{"compound": "missing O atom with S added, near the boundary of amorphous HfO2 on amorphous InGaZn4O7", "system": "distance from interface 1 into the amorphous HfO2: 0.2 Å", "method": "r2SCAN meta-GGA", "remark": "one site in one model; one charge is only metastable; the defect moves or rebonds away from this site; includes a wider rearrangement of the stack; its depth differs with its charge; the same calculation in HSE06 missed its lab check", "defect level (+4/+3) above E_V of a-InGaZn4O7 [eV]": 2.05, "defect level (+4/0) above E_V of a-InGaZn4O7 [eV]": 1.40}